Crystal, Symmetry, Case, Method, Remark, Result, lab value
Bi2S2Se, #166, "2D sheet, layer number N = 1", PBEsol+D3(BJ), -, electron affinity 5.19 eV, -
BaRhIrSn2, P4/nmm, -, r2SCAN meta-GGA, -, atomic volume 23.3 Å^3/atom, -
TiCaF6, #148, "Ti-site In, 1/4 substitution", DFT (PBEsol), -, a-axis lattice constant 5.804 Å; lattice constant c 14.39 Å; ⟨d⟩ from the doped site to its 6 NNs 2.067 Å; relative change in volume per atom 1.708 %, -
Ti2NbSi6, C222, -, DFT (PBEsol), -, bulk modulus B_0 166 GPa, -
Ga6InP7, #1, "neutral Ga vacancy (site 2 of 3), 28 atoms per supercell, pure elements as reference", r²SCAN+D4, -, defect formation energy 4.76 eV, -
Zr3ScS, #221, -, HSE06 hybrid DFT, -, computed VBM–CBM gap 0.00 eV, -
PtTaSe3Te, #8, "2D sheet, 2-layer-thick film", rev-vdW-DF2, -, density of states within about 0.2 eV of the Fermi energy 0.565 states/eV per atom, -
ZnCo3(10-10), #166, slab thickness = 4.3 Å, HSEsol, -, magnetization M 1.40 Bohr magnetons per atom, -
Nb2Ti3C4, #12, "C-site Si (next to 1 Nb and 5 Ti), 1/12 substitution", r²SCAN+rVV10, -, substitution energy 3.38 eV, -
Pb2SnS2Te, P-3m1, "(11-20) surface, 8.5 Å film", HSEsol, -, electron affinity 3.35 eV, -
Ga4Te2SeS, -, "neutral Ga vacancy (site 5 of 8) in a sheet, 32 atoms/cell", r2SCAN meta-GGA, -, vertical distance between the top and bottom atoms 5.461 Å; average outward relaxation of the first-neighbor shell around the defect -0.245 Å; maximum change in position of a host atom 1.285 Å, -
Mn4C, Pm-3m, -, r2SCAN meta-GGA, -, atomic volume 12.2 Å^3/atom, -
Bi2BaO6, #162, -, HSE06 hybrid DFT, -, computed lowest direct bandgap 2.987 eV, optical gap 1.93 eV (diffuse reflectance)
NiGdO3, #62, "O-site N (4-fold site), 1/24 substitution", DFT (PBEsol), -, density of states within about 0.4 eV of the Fermi energy 0.382 states/eV per atom; spin polarisation near the Fermi level -4.08 %; highest spin magnetic moment among all atomic sites 6.857 μB, -
SnRbCl2I(110), #11, slab thickness = 9.2 Å, DFT (PBEsol), -, electron affinity 3.06 eV, -
Zn3Cd2S2Te3(11-20), #160, slab thickness = 6.3 Å, vdW-DF-cx, -, E_vac − E_VBM 5.47 eV, -
RuDyAsO(100), #129, slab thickness = 4.0 Å, DFT (PBEsol), doubtful: the result may have an error that comes from the set-up or the analysis, highest spin magnetic moment among all atomic sites 4.701 μB, -
In7As2Sb5, #1, "In-site Ga (site 1 of 7), 1/14 substitution", HSE06 hybrid DFT, -, computed widest gap in the density of states around E_F 0.259 eV; computed E_LUMO − E_HOMO 0.259 eV, -
Sb2OS2, Cmc21, -, WC, doubtful: it relaxed to a cell whose proportions differ from the given one's by over 8%, effective mass of electrons 0.44 m0, -
L10 IrNb, -, "Nb-site Mo, 1/16 substitution", optB88-vdW, doubtful: it includes the strain energy of another functional's geometry, substitution energy 0.26 eV, -
Ca10N4SeS3, #1, -, vdW-DF2, doubtful: it includes the strain energy of another functional's geometry, E_form -1.72 eV per atom, -
Hf4MgSe8, #166, "Hf-site W (site 1 of 2), 1/8 substitution", r2SCAN meta-GGA, doubtful: two programs disagree under PBEsol, lattice constant c 19.57 Å, -
In2TeS, Pmn21, "(110) surface, 6.3 Å film", AM05, -, E_vac − E_VBM 5.08 eV, -
AlGa5P5As, #156, "neutral Ga vacancy (site 1 of 5), 48 atoms/cell", PBEsol+SOC, -, highest spin magnetic moment among all atomic sites 0.208 μB; largest magnitude of the atomic orbital moment μ_L 0.004 μB, -